Within an independent-particle absorption spectrum (r²SCAN+rVV10, shifted to G0W0's gap), Al2WO6 [P-31m] is found to have an Abbe number of 21.8, a polarization anisotropy of the absorption onset of 0.00 eV, a photovoltaic efficiency limit for an absorber thickness of 500 nm of 0.0 %, an α(230 nm) of 83.50 per μm, a birefringence Δn at 230 nm of 1.280 and a refractive index at 230 nm of 2.58.
Within r2SCAN meta-GGA, CaAl₂H₂ [P3̄m1, trigonal] is found to have a formation energy of -0.30 eV/atom.
Within r²SCAN+rVV10, Ba₂PbO₃ [P2, monoclinic] is found to have a magnetic moment per atom of 0.00 Bohr magnetons per atom.
LaNi₅Sb₃ [Pmm2, orthorhombic] was studied in r2SCAN meta-GGA, where its volumetric mass density equals 8.56 g/cm^3, its formation energy with respect to competing phases equals 57 meV/atom, its atomisation energy per atom equals 4.28 eV/atom and its electronic DOS g(E_F) equals 0.67 per eV per atom.
Within r²SCAN+U, LiNi₃O₄ [C2/m, monoclinic] is found to have a magnetic moment per atom of 0.12 Bohr magnetons per atom.
Within r²SCAN, averaged at 300 K, NaPb₂SbS₄ [Fmm2, orthorhombic] is found to have a ⟨m_h*⟩ of 0.25 m0.
Within r²SCAN, for the best-conducting or the mean polarisation, Bi2Ti2Po2S3 [P-6m2] (wavelength: 633, thickness: 10) is found to have an energy of the first plasmon for the polarisation of highest conductivity or averaged over polarisations of 6.19 eV.
CaZn₂O₃ [R3m, rhombohedral] was studied in HSE06 hybrid DFT, where its magnetic moment per atom equals 0.00 Bohr magnetons per atom.
Within r²SCAN, of the electrons alone, at long wavelengths, CsLuF₄ [P2₁/c, monoclinic] is found to have a refraction index of 1.477 and an optical birefringence of 0.008.
Within HSE06 hybrid DFT, TlGeI₃ [R3m, rhombohedral] is found to have a computed band gap of 1.02 eV.
Within r2SCAN meta-GGA, Ba2TiSnO6 [P4mm] is found to have a computed E_P at the smallest direct gap of 0.00 eV.
NaCl-type PaN was studied in DFT (PBEsol), where its temperature coefficient of resistivity (TCR) due to electron-phonon scattering at room temperature equals 0.40 % per K.